1. Mg2CdZnO4 [R-3m]: N12 mean electron effective mass 0.30 electron masses
2. CsLiSO4 [F-43m]: PBEsol mean electron effective mass 0.57 electron masses
3. ScInO3 [R-3]: TASK mean electron effective mass 0.57 electron masses
4. SrHfSi2O7 [Cmcm]: vdW-DF-cx mean electron effective mass 0.45 electron masses
5. Na2LaBiSe4 [P2/m]: r²SCAN (remark: doubtful) mean electron effective mass 0.33 electron masses
6. KNbTe2 [P63/mmc]: BEEF-vdW mean electron effective mass 0.76 electron masses
7. ordered Rb0.8Li0.2H [R-3m]: r²SCAN (remark: doubtful) mean electron effective mass 0.49 electron masses
8. CsRbTlInTe2 [Pm]: GAM mean electron effective mass 1.82 electron masses
9. Ga3In2As4Sb [Cm]: r²SCAN mean electron effective mass 0.02 electron masses
10. NiHgF6 [R-3]: PBEsol+U mean electron effective mass 3.31 electron masses
11. CaZn2P2 [P-3m1]: PBEsol+SOC mean electron effective mass 0.32 electron masses
12. Cd4SSe2Te [P-4m2]: PBEsol mean electron effective mass 0.05 electron masses
13. SnBiO2I [I4mm]: LDA (VWN) mean electron effective mass 0.24 electron masses
14. InGa3Te2Se2 [R3m]: r2SCAN+D3(BJ) mean electron effective mass 0.12 electron masses
15. Cs2RbNa3As2 [R-3m]: r2SCAN+SOC mean electron effective mass 0.16 electron masses
16. Cs2RbBr3F6 [C2/m]: PBEsol mean electron effective mass 1.13 electron masses
17. Mg2Zn2SnPbO8 [C2/m]: MS0 mean electron effective mass 0.26 electron masses
18. ZrPtGe [F-43m]: rMGGAC mean electron effective mass 1.01 electron masses
19. BaPbTe2 [R3m]: AK13 mean electron effective mass 0.56 electron masses
20. Ba3CdSn2O8 [Pm]: r²SCAN mean electron effective mass 0.36 electron masses
21. K2InH5 [P4/mmm]: PBEsol+D3(BJ) mean electron effective mass 0.39 electron masses
22. Ge5S2SeTe2 [C2/m]: r²SCAN (remark: doubtful: the gap is so narrow that the bands may be inverted) mean electron effective mass 0.13 electron masses
23. Sn3S2Se4 [P3m1]: r2SCAN+D3(BJ) mean electron effective mass 0.37 electron masses
24. LaLuO3 [P-6m2]: SOGGA mean electron effective mass 0.49 electron masses